{"formula": "BaCaPbBi", "sg": "#47", "xc": "GGA-PBEsol", "E_f [eV atom⁻¹]": -0.66}
{"formula": "Al2Te5", "sg": "#9", "case": "with the lattice vectors of In2Te5", "xc": "r2SCAN+D3(BJ)", "calculated energy band gap [eV]": 1.20}
{"formula": "ordered Bi2S0.5Se0.5Te2", "sg": "#8", "xc": "r2SCAN+D3(BJ)", "atomic volume [Å³ per atom]": 32.3}
{"formula": "TiTa2Al4", "sg": "I4/mmm", "xc": "SevenNet-0 (machine-learned potential)", "E_f [eV atom⁻¹]": -0.19}
{"formula": "ordered Ga0.875Al0.125P", "sg": "#160", "xc": "r²SCAN", "E_f [eV atom⁻¹]": -0.55}
{"formula": "TiRu2RhAl2", "sg": "#65", "xc": "GGA-PBEsol", "E_f [eV atom⁻¹]": -0.84}
{"formula": "CaRhN", "sg": "#131", "xc": "GGA-PBEsol", "E_f [eV atom⁻¹]": -0.68}
{"formula": "Cs2SnClBr5", "sg": "I4mm", "xc": "PET-OMAD-S+D3(BJ) (machine-learned potential)", "atomic volume [Å³ per atom]": 31.5}